an O vacancy near the interface of amorphous ZrO2 on amorphous Al2O3, 0.6 Å into the amorphous ZrO2 from interface 1, at a site bonded to 3 Zr
functional: HISS
remark: one site in one model; not converged with the cell's size; a lower structure may be missing; the same calculation in HSE06 missed its lab check
Hubbard U of the defect level, U_eff, with q = +1 as the middle charge state: 0.07 eV

GaF3(01-12) with one added GaF3 unit, reaction Ga(C2H5)* + 2 F* → GaF2(C2H5)(g) at the added Ga atom (originally bonded to 6 F), 2.01 nm² cell
functional: HSE06-D3(BJ)//r2SCAN+rVV10
remark: not checked against measurements
desorption energy of the etching product: 2.56 eV

hafnon (HfSiO₄), complex of an Y atom occupying a Hf lattice site and a B atom occupying a Si lattice site, charge 0, Cs symmetry, local vibrational mode: the highest of 3
functional: r²SCAN
remark: its lab check passed, but had no case like this
harmonic frequency: 1220 cm⁻¹
harmonic local-mode frequency with boron-10 substituted for the defect's boron-11 atom: 1258 cm⁻¹

4H-SiC, complex of a Si antisite on the C site and a Mg atom occupying a Si lattice site, 4H polytype, charge +3, spin 1/2, on the quasi-cubic site of C and the quasi-cubic site of Si, about Cs symmetry, nucleus: Si with 3 C at 1.86 to 1.89 Å, 3.25 Å from the atom with the most spin
functional: DD-PBE0 on HSE06 geometries
remark: the isotropic part lacks core polarization
²⁹Si isotropic hyperfine coupling constant: 30.6 MHz
axial component b of the ²⁹Si hyperfine tensor (A∥ = a + 2b): 6.15 MHz

Ni substituting for Cu at the (112)[1-10] symmetric tilt grain boundary in θ-CuAl2, one solute atom per 0.83 nm²
functional: r²SCAN
remark: not checked against measurements
impurity segregation energy at the most favourable site with respect to a substitutional lattice site in bulk CuAl₂ (negative = exothermic): -0.29 eV

YAl₃N₄ (Cm, #8), Ba atom occupying an Al lattice site, an ordered alloy, on the 2a site with 4 N neighbours at a mean 1.96 Å
functional: DD-RSH-CAM
remark: a further charge may be stable; this method missed its lab check
lowest stable charge state q: -1 e

cubic diamond (C), Bi at a substitutional site, neutral, 1 unpaired electron, 1e20 defects/cm³
functional: PBEsol (partly with r2SCAN force constants) + T-matrix and Boltzmann transport
remark: the same calculation in r2SCAN missed its lab check; leaves out scattering by the defect's spin or reorientation; from a small supercell, whose images affect the defect strongly
mean phonon-defect scattering rate at 4 THz (mass perturbation only): 50 ns⁻¹
mean phonon-defect scattering rate at 6 THz (mass perturbation only): 1300 ns⁻¹
mean phonon-defect scattering rate at 8 THz (mass perturbation only): 160 ns⁻¹
mean phonon-defect scattering rate at 12 THz (mass perturbation only): 67 ns⁻¹
mean phonon-defect scattering rate at 16 THz (mass perturbation only): 53 ns⁻¹
mean phonon-defect scattering rate at 24 THz (mass perturbation only): 80 ns⁻¹

CH3C(CH3)N adsorbed on Al-terminated NiAl(100)
functional: rev-vdW-DF2
d_min(N–Al), adsorbate N to surface Al: 1.96 Å
adsorbate C–C bond length: 1.50 Å
internal C-N bond length of the adsorbate: 1.29 Å